Calculated properties

| compound | system | functional | remark | result |
|---|---|---|---|---|
| SiH₃SiHSiH₃ on Si-terminated NiSi₂(111) | - | RPBE//rev-vdW-DF2 | the same calculation in rev-vdW-DF2 missed its lab check | formation energy referenced to gas-phase SiH₄ and H₂ -0.02 eV |
| Mo((CH3)3CN)2(CH3NCH2)(N(CH3)2) adsorbed on Mo(321) | - | r2SCAN+rVV10//rev-vdW-DF2 | the same calculation in rev-vdW-DF2 missed its lab check; some starts fell apart, so it may be short-lived | formation energy referenced to solid Mo and gas-phase CH₄, NH₃ and H₂ 5.94 eV |
| near-interface Ga_Al in an a-Al₂O₃/a-InGaZnO₄ stack | 1.8 Å into the amorphous Al2O3 from interface 1, at a site bonded to 4 O, Fermi level at the VBM of amorphous InGaZnO4, against α-Ga and fcc Al | r²SCAN | one site in one model; not checked against measurements | formation energy of the 0 charge state 2.86 eV |
| CCCCC on Si-terminated Mo₃Si(110) | - | r2SCAN+rVV10//rev-vdW-DF2 | the same calculation in rev-vdW-DF2 missed its lab check | formation energy referenced to gas-phase CH₄ and H₂ 9.34 eV |
| PO/RuSi(110) (CsCl-type, Ru/Si-terminated) | - | RPBE//rev-vdW-DF2 | the same calculation in rev-vdW-DF2 missed its lab check | energy of formation from H₂O(g), PH₃(g) and H₂(g) -0.28 eV |
| a-In₂O₃ with interstitial O | site-averaged, Fermi level at the conduction band minimum (n-type limit), ½O₂ reference | r²SCAN | a learned potential made the glass; not checked against measurements, and a related check on crystals missed | energy required to form the defect in charge state 0 0.69 eV; energy required to form the defect in charge state -2 -0.03 eV |
| O_i in a-In-Ga-O (In:Ga = 1:5) | site hosting a peroxo group at defect charge 0, each O bound to two Ga (1.93, 2.01 Å for one and 1.94, 2.18 Å for the other), Fermi level at the bottom of the conduction band, with respect to 1/2 O₂ | HISS | a learned potential made the glass; not checked against measurements, and a related check on crystals missed; one site in one model | energy required to form the defect in charge state 0 0.93 eV; energy required to form the defect in charge state -2 -2.76 eV |
| Al(N(CH3)2)2 adsorbed on Al-terminated γ-TiAl(110) | - | rev-vdW-DF2 | this method missed its lab check | formation energy referenced to solid Al and gas-phase CH₄, NH₃ and H₂ 1.00 eV |